C3NbTa2 (space group C2/m) | PBEsol | cell length a 13.69 angstrom | length of lattice vector b 3.142 angstrom | length of lattice vector c 6.286 angstrom | mass density 12.39 g/cm3 | mean NN distance 2.211 angstrom | ∠(a, c) of the conventional cell 103.3 °
MoPt2-type Ni2V, (110) facet, 10.2 Å thick film | PBEsol | vacuum work function 5.0 eV